Computed values

- FeNi14Si (P4/mmm, No. 123), neutral V_Ni (site 4 of 5), 32-site supercell, all Δμ = 0 relative to the elemental phases: MACE-MPA-0 (machine-learned potential) formation energy 1.33 eV
- Rb2CaCdF6 (Fm-3m, No. 225), Hg_Cd, on 1 of 4 sublattice sites: DFT-r2SCAN ΔE_sub 2.82 eV